Crystal, Space group, System, Functional, Remark, Result
Ca3Hg2, P4/mbm, -0.75% biaxial strain in the (110) plane, r²SCAN, doubtful, density of states within about 0.2 eV of the Fermi energy 0.769 states/eV per atom
CoRuSi2, P2_1, biaxially strained by -3% in the (001) plane, vdW-DF-cx, -, density of states within about 0.2 eV of the Fermi energy 0.711 states/eV per atom
Pt4YLaSi4, Cmmm, "ε_[100] = +0.5%, uniaxial", PBEsol, -, density of states within about 0.2 eV of the Fermi energy 0.355 states/eV per atom; strain energy 0.038 meV/atom; longitudinal stress in uniaxial tension (+) or compression (−) 0.340 GPa
BaSrRu2O6, P4/mmm, -1.5% biaxial strain in the (001) plane, LDA, -, density of states within about 0.2 eV of the Fermi energy 0.738 states/eV per atom
BiAsSe4, Cm, -, SCAN, -, density of states within about 0.2 eV of the Fermi energy 0.473 states/eV per atom
Si, P63/mmc, -, PBE, -, density of states within about 0.2 eV of the Fermi energy 0.430 states/eV per atom
Fe3Ni4Pt, I4/mmm, -, PBE, -, density of states within about 0.2 eV of the Fermi energy 0.655 states/eV per atom; spin polarization P close to the Fermi level -54.57 %; maximum site-projected spin moment 2.963 Bohr magnetons
LaGa2, P6/mmm, on the lattice of SrGa2, AM05, -, density of states within about 0.2 eV of the Fermi energy 0.594 states/eV per atom; ⟨vF⟩ 4.681 10⁵ m/s